First-principles data

HfCl4 adsorbed on H-terminated Si(100)-(2×1) with one H per dimer atom, undissociated, 0.85 molecules/nm² | r2SCAN+rVV10 | shortest bond from adsorbate Hf to surface H 2.32 Å | largest change in Hf-Cl bond length on adsorption 0.020 Å